{"compound": "Fe2CrCSn", "space_group": "P4/mmm", "method": "HSE06", "remark": "doubtful", "lowest optical phonon at the zone centre (negative if imaginary) [cm⁻¹]": 125.6}